r2SCAN+U gives Rb2PuBr6 [Fm-3m] an unsigned quadrupole coupling constant (QCC) of Br of 65.4 MHz and a Br NQR frequency ν_NQR (highest line) of 32.8 MHz.
r2SCAN gives LiBi3O4Cl2 [Amm2] an unsigned quadrupole coupling constant (QCC) of O of 3.62 MHz and an O NQR frequency ν_NQR (highest line) of 1.08 MHz.
r2SCAN predicts that Sr2Pd4Zn3Al [P-4m2] has an unsigned quadrupole coupling constant (QCC) of Al of 0.544 MHz and an Al NQR frequency ν_NQR (highest line) of 0.163 MHz.
r2SCAN+U gives BaCuPd2F8 [P-1] an unsigned quadrupole coupling constant (QCC) of Cu of 112 MHz and a Cu NQR frequency ν_NQR (highest line) of 62.9 MHz.
r2SCAN gives CaAlO(BO3) [Ccc2] an unsigned quadrupole coupling constant (QCC) of Al of 5.77 MHz, an Al NQR frequency ν_NQR (highest line) of 1.66 MHz, a zz component of the B electric-field-gradient tensor in its principal axis system of 2.64 ×10²¹ V/m², an asymmetry parameter of the electric field gradient at B of 0.24, an unsigned quadrupole coupling constant (QCC) of B of 2.60 MHz and a B NQR frequency ν_NQR (highest line) of 1.31 MHz.
r2SCAN+rVV10 gives Ra2OIF [C2/m] an unsigned quadrupole coupling constant (QCC) of I of 62.4 MHz, an I NQR frequency ν_NQR (highest line) of 16.8 MHz, a zz component of the F electric-field-gradient tensor in its principal axis system of 0.71 ×10²¹ V/m² and an asymmetry parameter of the electric field gradient at F of 0.94.
r2SCAN gives UScTc2 [P4/mmm] an unsigned quadrupole coupling constant (QCC) of Tc of 6.33 MHz and a Tc NQR frequency ν_NQR (highest line) of 1.05 MHz.
r2SCAN+U+rVV10 gives Rb2CuHgBr6 [P21/c] an unsigned quadrupole coupling constant (QCC) of Cu of 42.4 MHz and a Cu NQR frequency ν_NQR (highest line) of 21.2 MHz.
r2SCAN gives KAlP4O12 [C2/m] an unsigned quadrupole coupling constant (QCC) of Al of 3.54 MHz and an Al NQR frequency ν_NQR (highest line) of 1.01 MHz.
r2SCAN predicts that LiSrNb2O6F [I-4m2] has an unsigned quadrupole coupling constant (QCC) of Sr of 19.3 MHz, a Sr NQR frequency ν_NQR (highest line) of 3.22 MHz, a zz component of the Nb electric-field-gradient tensor in its principal axis system of 6.24 ×10²¹ V/m², an asymmetry parameter of the electric field gradient at Nb of 0.09, an unsigned quadrupole coupling constant (QCC) of Nb of 48.3 MHz and a Nb NQR frequency ν_NQR (highest line) of 8.04 MHz.
r2SCAN+rVV10 predicts that Nb2NiS6 [C2/m] has an unsigned quadrupole coupling constant (QCC) of Nb of 37.5 MHz and a Nb NQR frequency ν_NQR (highest line) of 5.91 MHz.
r2SCAN gives ordered Ba0.5Sr0.5CO3 [C2/c] an unsigned quadrupole coupling constant (QCC) of Sr of 15.4 MHz, a Sr NQR frequency ν_NQR (highest line) of 2.55 MHz, a zz component of the C electric-field-gradient tensor in its principal axis system of 3.04 ×10²¹ V/m² and an asymmetry parameter of the electric field gradient at C of 0.04.
r2SCAN+rVV10 predicts that MgZrSe3 [P21/m] has an unsigned quadrupole coupling constant (QCC) of Zr of 10.2 MHz and a Zr NQR frequency ν_NQR (highest line) of 2.92 MHz.
r2SCAN predicts that BaGaF6 [R-3m] has an unsigned quadrupole coupling constant (QCC) of Ga of 7.13 MHz, a Ga NQR frequency ν_NQR (highest line) of 3.57 MHz, a zz component of the F electric-field-gradient tensor in its principal axis system of -7.38 ×10²¹ V/m² and an asymmetry parameter of the electric field gradient at F of 0.15.
r2SCAN+rVV10 predicts that SrReCl6 [R-3] has an unsigned quadrupole coupling constant (QCC) of Re of 25.5 MHz, a Re NQR frequency ν_NQR (highest line) of 7.64 MHz, a zz component of the Cl electric-field-gradient tensor in its principal axis system of 15.3 ×10²¹ V/m², an asymmetry parameter of the electric field gradient at Cl of 0.18, an unsigned quadrupole coupling constant (QCC) of Cl of 30.3 MHz and a Cl NQR frequency ν_NQR (highest line) of 15.2 MHz.
r2SCAN+rVV10 gives ordered AuI0.5Br0.5 [P2/c] an unsigned quadrupole coupling constant (QCC) of Br of 277 MHz and a Br NQR frequency ν_NQR (highest line) of 148 MHz.
r2SCAN gives MnPdPtO6 [P-31c] an unsigned quadrupole coupling constant (QCC) of O of 9.45 MHz and an O NQR frequency ν_NQR (highest line) of 2.82 MHz.
r2SCAN predicts that NaBa3IrO6 [R-3c] has an unsigned quadrupole coupling constant (QCC) of Ba of 78.2 MHz, a Ba NQR frequency ν_NQR (highest line) of 42.5 MHz, a zz component of the O electric-field-gradient tensor in its principal axis system of 9.13 ×10²¹ V/m², an asymmetry parameter of the electric field gradient at O of 0.44, an unsigned quadrupole coupling constant (QCC) of O of 5.65 MHz and an O NQR frequency ν_NQR (highest line) of 1.64 MHz.
r2SCAN+rVV10 predicts that BaH2S8 [P-1] has an unsigned quadrupole coupling constant (QCC) of H of 0.138 MHz and a H NQR frequency ν_NQR (highest line) of 0.109 MHz.
r2SCAN predicts that ordered Ba0.5Ca0.5Pd4B [P6/mmm] has an unsigned quadrupole coupling constant (QCC) of Ca of 3.12 MHz, a Ca NQR frequency ν_NQR (highest line) of 0.670 MHz, a zz component of the B electric-field-gradient tensor in its principal axis system of -0.66 ×10²¹ V/m², an asymmetry parameter of the electric field gradient at B of 0.00, an unsigned quadrupole coupling constant (QCC) of B of 0.648 MHz and a B NQR frequency ν_NQR (highest line) of 0.324 MHz.
r2SCAN gives ordered LaPt2Ge0.5Si1.5 [P-4m2] an unsigned quadrupole coupling constant (QCC) of Ge of 38.5 MHz and a Ge NQR frequency ν_NQR (highest line) of 6.42 MHz.
r2SCAN gives SrZn2GaAl [Imm2] an unsigned quadrupole coupling constant (QCC) of Ga of 7.18 MHz, a Ga NQR frequency ν_NQR (highest line) of 3.67 MHz, a zz component of the Al electric-field-gradient tensor in its principal axis system of -1.38 ×10²¹ V/m², an asymmetry parameter of the electric field gradient at Al of 0.33, an unsigned quadrupole coupling constant (QCC) of Al of 4.90 MHz and an Al NQR frequency ν_NQR (highest line) of 1.44 MHz.
r2SCAN+rVV10 gives C8H18N2NiP2S2 [P2_1/c] an unsigned quadrupole coupling constant (QCC) of S of 35.5 MHz and a S NQR frequency ν_NQR (highest line) of 17.7 MHz.
r2SCAN gives Pd2MnIn [P4/mmm] an unsigned quadrupole coupling constant (QCC) of Mn of 4.08 MHz, a Mn NQR frequency ν_NQR (highest line) of 1.22 MHz, a zz component of the In electric-field-gradient tensor in its principal axis system of 4.29 ×10²¹ V/m², an asymmetry parameter of the electric field gradient at In of 0.00, an unsigned quadrupole coupling constant (QCC) of In of 80.1 MHz and an In NQR frequency ν_NQR (highest line) of 13.3 MHz.
r2SCAN+rVV10 gives Ba2Cu2ZrSe5 [C2/m] an unsigned quadrupole coupling constant (QCC) of Cu of 8.43 MHz, a Cu NQR frequency ν_NQR (highest line) of 4.22 MHz, a zz component of the Zr electric-field-gradient tensor in its principal axis system of -7.37 ×10²¹ V/m², an asymmetry parameter of the electric field gradient at Zr of 0.36, an unsigned quadrupole coupling constant (QCC) of Zr of 31.4 MHz and a Zr NQR frequency ν_NQR (highest line) of 9.18 MHz.
r2SCAN predicts that La2Cu2Sn [Cmmm] has an unsigned quadrupole coupling constant (QCC) of Cu of 33.8 MHz, a Cu NQR frequency ν_NQR (highest line) of 17.5 MHz, a zz component of the Sn electric-field-gradient tensor in its principal axis system of 13.9 ×10²¹ V/m² and an asymmetry parameter of the electric field gradient at Sn of 0.75.
r2SCAN gives Sc2VGaN [P4/mmm] an unsigned quadrupole coupling constant (QCC) of V of 14.3 MHz, a V NQR frequency ν_NQR (highest line) of 3.07 MHz, a zz component of the Ga electric-field-gradient tensor in its principal axis system of -1.09 ×10²¹ V/m², an asymmetry parameter of the electric field gradient at Ga of 0.00, an unsigned quadrupole coupling constant (QCC) of Ga of 4.52 MHz and a Ga NQR frequency ν_NQR (highest line) of 2.26 MHz.
r2SCAN predicts that Zr2MnB2 [P4/mbm] has an unsigned quadrupole coupling constant (QCC) of Mn of 17.4 MHz, a Mn NQR frequency ν_NQR (highest line) of 5.15 MHz, a zz component of the B electric-field-gradient tensor in its principal axis system of 0.43 ×10²¹ V/m², an asymmetry parameter of the electric field gradient at B of 0.16, an unsigned quadrupole coupling constant (QCC) of B of 0.421 MHz and a B NQR frequency ν_NQR (highest line) of 0.212 MHz.
r2SCAN gives Gd(SH)S [P2_1/m] an unsigned quadrupole coupling constant (QCC) of H of 0.152 MHz and a H NQR frequency ν_NQR (highest line) of 0.115 MHz.
r2SCAN gives TiTaGaC [P-6m2] an unsigned quadrupole coupling constant (QCC) of Ta of 759 MHz, a Ta NQR frequency ν_NQR (highest line) of 163 MHz, a zz component of the C electric-field-gradient tensor in its principal axis system of 0.19 ×10²¹ V/m² and an asymmetry parameter of the electric field gradient at C of 0.00.
r2SCAN+U gives BaNiRuO6 [C2] an unsigned quadrupole coupling constant (QCC) of Ni of 18.2 MHz, a Ni NQR frequency ν_NQR (highest line) of 9.71 MHz, a zz component of the Ru electric-field-gradient tensor in its principal axis system of -16.0 ×10²¹ V/m², an asymmetry parameter of the electric field gradient at Ru of 0.42, an unsigned quadrupole coupling constant (QCC) of Ru of 178 MHz and a Ru NQR frequency ν_NQR (highest line) of 51.7 MHz.
r2SCAN+rVV10 predicts that Sr2Ni2Si [R-3m] has an unsigned quadrupole coupling constant (QCC) of Ni of 17.5 MHz, a Ni NQR frequency ν_NQR (highest line) of 8.73 MHz, a zz component of the Si electric-field-gradient tensor in its principal axis system of 5.06 ×10²¹ V/m² and an asymmetry parameter of the electric field gradient at Si of 0.00.